Ca3LaFe4C4 (space group I4mm)
functional: PET-OMat-S (machine-learned potential)
transverse speed of sound in a polycrystal: 3.320 km/s
elastic Debye temperature: 426.5 K

Ba2YLuO5 (space group P1)
functional: MACE-MPA-0 (machine-learned potential)
transverse speed of sound in a polycrystal: 2.583 km/s
elastic Debye temperature: 323.8 K

Al3P2Sb (space group Imm2)
functional: DFT-PBEsol
transverse speed of sound in a polycrystal: 3.495 km/s
elastic Debye temperature: 407.2 K

Mn2CoRu3Sn2 (space group Fmmm)
functional: MACE-MPA-0 (machine-learned potential)
transverse speed of sound in a polycrystal: 3.053 km/s
elastic Debye temperature: 412.0 K

LaPdIn2 (space group Fm-3m)
functional: DFT (LDA)
transverse speed of sound in a polycrystal: 0.951 km/s
elastic Debye temperature: 115.5 K

Sc6CoNi3Zn2 (space group I4mm)
functional: PET-OMat-S (machine-learned potential)
transverse speed of sound in a polycrystal: 2.752 km/s
elastic Debye temperature: 358.7 K

Be2PN3 (space group Cmc21)
functional: DFT (r2SCAN)
transverse speed of sound in a polycrystal: 7.760 km/s
elastic Debye temperature: 1282 K

WRuCoCu (space group Pmmm)
functional: DFT-PBEsol
transverse speed of sound in a polycrystal: 2.987 km/s
elastic Debye temperature: 428.3 K

FeRuGa6 (space group Pmn21)
functional: PET-OMat-S+D3(BJ) (machine-learned potential)
transverse speed of sound in a polycrystal: 2.952 km/s
elastic Debye temperature: 383.1 K

ordered InP0.8As0.2 (space group I-4m2)
functional: DFT-PBEsol
transverse speed of sound in a polycrystal: 2.506 km/s
elastic Debye temperature: 281.1 K

Cu4Sn2S2Te3Se (space group P1)
functional: MACE-MPA-0 (machine-learned potential)
transverse speed of sound in a polycrystal: 1.608 km/s
elastic Debye temperature: 183.2 K

In2SnS5 (space group P1)
functional: DFT-PBEsol
transverse speed of sound in a polycrystal: 1.665 km/s
elastic Debye temperature: 179.1 K

Cd6S2TeSe3 (space group Cm)
functional: PET-MAD-S 1.6 (machine-learned potential)
transverse speed of sound in a polycrystal: 1.679 km/s
elastic Debye temperature: 184.0 K

Ru2CuAl (space group Pmmm)
functional: DFT-PBEsol
transverse speed of sound in a polycrystal: 3.223 km/s
elastic Debye temperature: 458.4 K

yttrium indate (YInO3) (space group Cm)
functional: DFT-PBEsol
transverse speed of sound in a polycrystal: 2.523 km/s
elastic Debye temperature: 360.7 K

Nb5VMo2 (space group C2)
functional: PET-OMAD-S (machine-learned potential)
transverse speed of sound in a polycrystal: 2.258 km/s
elastic Debye temperature: 298.7 K

GaScAl2N4 (space group Cm)
functional: MACE-MPA-0 (machine-learned potential)
transverse speed of sound in a polycrystal: 4.954 km/s
elastic Debye temperature: 772.1 K

Y3NbO7 (space group Cmcm)
functional: DFT-PBEsol
transverse speed of sound in a polycrystal: 3.966 km/s
elastic Debye temperature: 560.7 K

Ba5CaGa2O2 (space group I4/mmm)
functional: hybrid DFT (HSE06)
transverse speed of sound in a polycrystal: 2.095 km/s
elastic Debye temperature: 221.2 K

CaMg3Rh4N4 (space group I4/mmm)
functional: SevenNet-l3i5 (machine-learned potential)
transverse speed of sound in a polycrystal: 2.855 km/s
elastic Debye temperature: 401.7 K

Li2TaNbO6 (space group Amm2)
functional: DFT-PBEsol
transverse speed of sound in a polycrystal: 2.010 km/s
elastic Debye temperature: 281.0 K

AgCuCdGeSeS3 (space group P1)
functional: PET-OMAD-S+D3(BJ) (machine-learned potential)
transverse speed of sound in a polycrystal: 1.875 km/s
elastic Debye temperature: 229.2 K

Li3H2F (space group Immm)
functional: hybrid DFT (HSE06)
transverse speed of sound in a polycrystal: 5.591 km/s
elastic Debye temperature: 910.6 K

CsBrF2 (space group Pnnm)
functional: DFT-PBEsol
transverse speed of sound in a polycrystal: 0.973 km/s
elastic Debye temperature: 108.3 K